{"compound": "bare (0001) surface of α-Al2O3", "system": "ordered monolayer of the phosphonic acid C6H2F5O3P (R-PO(OH)2 → RPO3H* + H*, R = pentafluorophenyl, H* on a surface anion), 2.56 molecules per nm², 1 per cell", "method": "r2SCAN+rVV10 on rev-vdW-DF2 geometries", "remark": "this kind of calculation missed its lab check; such changes were mostly too negative; protons moved, so the layer isn't quite the equation's product; includes a rearrangement of the surface", "ΔWF upon coating (vacuum-level offset, band bending not included) [eV]": 1.22}
{"compound": "bare Pt(111) surface", "system": "ordered monolayer of the phosphonic acid C11H23O3P (R-PO(OH)2 → RPO3H* + ½ H2, R = undec-10-enyl), 4.28 molecules per nm², 2 per cell", "method": "rev-vdW-DF2", "remark": "this kind of calculation missed its lab check; such changes were mostly too negative", "work function change upon coating [eV]": -1.90}
{"compound": "unmodified TiN (100) surface", "system": "ordered monolayer of the carboxylic acid C19H38O2 (R-COOH → RCOO* + ½ H2, R = octadecyl), 4.48 molecules per nm², 2 per cell", "method": "r2SCAN+rVV10 on rev-vdW-DF2 geometries", "remark": "this kind of calculation missed its lab check; such changes were mostly too negative", "work function change upon coating [eV]": 0.19}
{"compound": "bare Au(111) surface", "system": "ordered monolayer of the carboxylic acid C11H5F17O2 (R-COOH → RCOO* + ½ H2, R = 1H,1H,2H,2H-perfluorodecyl), 3.43 molecules per nm², 1 per cell", "method": "BEEF-vdW on rev-vdW-DF2 geometries", "remark": "this kind of calculation missed its lab check; such changes were mostly too negative; without the herringbone reconstruction", "work function change upon coating [eV]": 1.30}
{"compound": "bare Re(0001) surface", "system": "ordered monolayer of the carboxylic acid C13H26O2 (R-COOH → RCOO* + ½ H2, R = dodecyl), 5.08 molecules per nm², 1 per cell", "method": "optB88-vdW on rev-vdW-DF2 geometries", "remark": "this kind of calculation missed its lab check; such changes were mostly too negative; noisy by about 0.05 eV", "work function change upon coating [eV]": -1.83}
{"compound": "bare Al(111)", "system": "ordered monolayer of the thiol C7H8S (R-SH → RS* + ½ H2, R = benzyl), 4.15 molecules per nm², 2 per cell", "method": "rev-vdW-DF2", "remark": "this kind of calculation missed its lab check; such changes were mostly too negative; a thicker slab binds a little more weakly", "work function change upon coating [eV]": -0.75}
{"compound": "bare Ta(110) surface", "system": "ordered monolayer of the carboxylic acid C12H24O2 (R-COOH → RCOO* + ½ H2, R = undecyl), 3.72 molecules per nm², 2 per cell", "method": "optB88-vdW on rev-vdW-DF2 geometries", "remark": "this kind of calculation missed its lab check; such changes were mostly too negative; noisy by about 0.05 eV; a carboxylate has bent over, and binds through its carbon too", "work function change upon coating [eV]": -1.22}
{"compound": "unmodified NiAl (110) surface", "system": "ordered monolayer of the phosphonic acid C10H6F17O3P (R-PO(OH)2 → RPO3* + H2, R = 1H,1H,2H,2H-perfluorodecyl), 3.46 molecules per nm², 2 per cell", "method": "BEEF-vdW on rev-vdW-DF2 geometries", "remark": "this kind of calculation missed its lab check; such changes were mostly too negative", "work function change upon coating [eV]": 0.31}
{"compound": "bare W(110)", "system": "ordered monolayer of the carboxylic acid C11H5F17O2 (R-COOH → RCOO* + ½ H2, R = 1H,1H,2H,2H-perfluorodecyl), 3.54 molecules per nm², 1 per cell", "method": "rev-vdW-DF2", "remark": "this kind of calculation missed its lab check; such changes were mostly too negative; a carboxylate has bent over, and binds through its carbon too", "work function change upon coating [eV]": 0.57}
{"compound": "bare rutile TiO2(110)", "system": "ordered monolayer of the thiol C7H8S (R-SH → RS* + H*, R = benzyl, H* on a surface anion), 3.49 molecules per nm², 2 per cell", "method": "r2SCAN+rVV10 on rev-vdW-DF2 geometries", "remark": "this kind of calculation missed its lab check; sensitive to the slab's thickness; such changes were mostly too negative; protons moved, so the layer isn't quite the equation's product", "ΔWF upon coating (vacuum-level offset, band bending not included) [eV]": -1.21}
{"compound": "bare rutile SnO2(110)", "system": "ordered monolayer of the thiol C7H8S (R-SH → RS* + H*, R = benzyl, H* on a surface anion), 2.33 molecules per nm², 1 per cell", "method": "rev-vdW-DF2", "remark": "this kind of calculation missed its lab check; sensitive to the slab's thickness; such changes were mostly too negative", "ΔWF upon coating (vacuum-level offset, band bending not included) [eV]": -0.93}
{"compound": "bare hexagonal La2O3(0001)", "system": "ordered monolayer of the sulfonic acid C4H10O3S (R-SO3H → RSO3* + H*, R = butyl, H* on a surface anion), 4.99 molecules per nm², 2 per cell", "method": "optB88-vdW on rev-vdW-DF2 geometries", "remark": "this kind of calculation missed its lab check; such changes were mostly too negative; includes a rearrangement of the surface", "ΔWF upon coating (vacuum-level offset, band bending not included) [eV]": -0.78}
{"compound": "unmodified MgO (100) surface", "system": "ordered monolayer of the thiol C18H38S (R-SH → RS* + H*, R = octadecyl, H* on a surface anion), 4.55 molecules per nm², 2 per cell", "method": "rev-vdW-DF2", "remark": "this kind of calculation missed its lab check; such changes were mostly too negative; protons moved, so the layer isn't quite the equation's product", "ΔWF upon coating (vacuum-level offset, band bending not included) [eV]": 0.62}
{"compound": "unmodified GaN (10-10) surface", "system": "ordered monolayer of the carboxylic acid C7H5F9O2 (R-COOH → RCOO* + H*, R = 1H,1H,2H,2H-perfluorohexyl, H* on a surface anion), 3.04 molecules per nm², 1 per cell", "method": "rev-vdW-DF2", "remark": "this kind of calculation missed its lab check; such changes were mostly too negative", "ΔWF upon coating (vacuum-level offset, band bending not included) [eV]": 0.05}
{"compound": "bare β-Ga2O3(010)", "system": "ordered monolayer of the thiol C10H5F17S (R-SH → RS* + H*, R = 1H,1H,2H,2H-perfluorodecyl, H* on a surface anion), 1.46 molecules per nm², 1 per cell", "method": "r2SCAN+rVV10 on rev-vdW-DF2 geometries", "remark": "this kind of calculation missed its lab check; such changes were mostly too negative", "ΔWF upon coating (vacuum-level offset, band bending not included) [eV]": -0.92}
{"compound": "unmodified ZrN (100) surface", "system": "ordered monolayer of the amine C8H19N (R-NH2 → RNH2*, R = octyl), 3.82 molecules per nm², 2 per cell", "method": "BEEF-vdW on rev-vdW-DF2 geometries", "remark": "this kind of calculation missed its lab check; such changes were mostly too negative; its size may be too small, as electrons can leak through the layer", "work function change upon coating [eV]": -0.71}